Simulation summary

- Cu1 Sr1 Te3 Y1 [Pnma]: r2SCAN+rVV10 hole mass along the b-axis 0.34 m₀, m<sub>h</sub>* (∥ a) 0.65 m₀, effective hole mass along the crystallographic c axis 1.2 m₀
- rhombohedral BiSrRaI [R3m]: r2SCAN+rVV10 ΔH<sub>f</sub> -1.46 eV per atom
- Ir4PtIn5 [P4/mmm]: r2SCAN meta-GGA electronic DOS at the Fermi energy 0.29 per eV per atom
- orthorhombic Ga<sub>3</sub>Zn<sub>2</sub>La<sub>3</sub> [Cmcm]: r2SCAN meta-GGA number of electrons in occupied 5d states per La atom 2.2, mean energy of the filled lanthanum 5d states measured from the Fermi level -2.04 eV, number of electrons in occupied 4f states per La atom 0.2, mean energy of the filled lanthanum 4f states measured from the Fermi level -1.26 eV, number of electrons in occupied 3d states per Zn atom 9.9, mean energy of the filled zinc 3d states measured from the Fermi level -7.39 eV
- trigonal Nd<sub>2</sub>O<sub>3</sub> (neodymium oxide) [P-3m1]: r2SCAN meta-GGA ab-plane effective electron mass 0.75 m₀, c-axis electron effective mass 0.97 m₀
- MnIn2VCl6 [P-1]: r2SCAN+U In quadrupolar coupling constant C<sub>Q</sub> (absolute value) 31.8 MHz, highest-frequency In NQR line 5.31 MHz, main component V<sub>zz</sub> of the EFG tensor at V 0.38 ×10²¹ V/m², η<sub>Q</sub>(V) 0.06, V quadrupolar coupling constant C<sub>Q</sub> (absolute value) 0.475 MHz, highest-frequency V NQR line 0.102 MHz
- Ba6HfO8 [Fm-3m]: r2SCAN meta-GGA bulk elastic modulus 80 GPa
- ScPd6In5 [Cmmm]: r2SCAN meta-GGA average QTAIM charge of Sc 1.65 e, average QTAIM charge of Pd -0.73 e, average QTAIM charge of In 0.55 e
- monoclinic Tl<sub>3</sub>Na<sub>2</sub>KF<sub>6</sub> [C2/m]: r2SCAN meta-GGA NN Na–F separation 2.25 Å, NN Tl–F separation 2.43 Å, NN K–F separation 2.59 Å
- YAl3N4 [Cm]: r2SCAN meta-GGA shear modulus G 64.1 GPa, elastic modulus (E) 171 GPa, ν 0.33, density ρ 3.84 g/cc, K 168 GPa, universal anisotropy factor A<sub>U</sub> 0.48
- tetragonal Ga<sub>2</sub>MgY [P4/mmm]: r2SCAN meta-GGA product of resistivity and electron mean free path along the least favourable axis 16.6 ×10⁻¹⁶ Ω m²
- Sr3PtIn [C2/m]: r2SCAN meta-GGA (remark: metallic, and in good metals electrons carry most of the heat) ratio of bulk modulus to shear modulus 2.23, compressional wave velocity 2.91 km/s, transverse sound velocity 1.54 km/s, average speed of sound 1.72 km/s, Θ<sub>D</sub> 156 K, minimal lattice thermal conductivity (k<sub>min</sub>) 0.31 W/mK